formula  symmetry  theory  result
HfNb4C5  R-3m  SevenNet-l3i5 (machine-learned potential)  bulk modulus 280 GPa
orthorhombic Ba3Sr3Zn2CdGa3  Imm2, orthorhombic  PBEsol  density of states within about 0.4 eV of the Fermi level 0.704 states/eV per atom